Calculated properties

compound, space group, functional, result
zinc pyroarsenate, "C2/m, monoclinic", r²SCAN, As quadrupolar coupling constant CQ (absolute value) 118 MHz; As NQR frequency ν_NQR (highest line) 59.0 MHz
Li₂VTeO₆, "Pnn2, orthorhombic", r²SCAN, V-site μ_spin magnitude (incl. SOC) 0.77 Bohr magnetons